## a-InGaZnO4 (low density, 4.75 g/cc), In atom (neighbours O at 2.12, 2.15, 2.17, 2.20 and 2.23 Å; nearest metal Zn at 3.17 Å; 4.34 Å from the defect) at interstitial H (charge 0; as H on metal; nearest metals Zn at 1.7 Å, Ga at 2.0 Å, Zn at 3.3 Å, Zn at 3.7 Å and In at 3.7 Å)
HSE06 on r2SCAN geometries results
remark: a learned potential made the glass; the structure isn't a minimum in HSE06; this form is never the stable one in HSE06
atomic s spin population ρs in the PAW sphere: -0.002 electrons
p-orbital spin population in the atom's PAW sphere: 0.000 electrons
l = 2 spin population in the atom's PAW augmentation sphere: 0.000 electrons